Calculated properties

formula  case  method  remark  A_iso(C-13) at the site of maximum spin density, q = +1 [MHz]
P on C's site with added H near the interface of SiO2 on 4H-SiC(11-20)  2.1 Å into the 4H-SiC from interface 1  HSE06  one site in one model; its depth differs with its charge; this method missed its lab check  62.8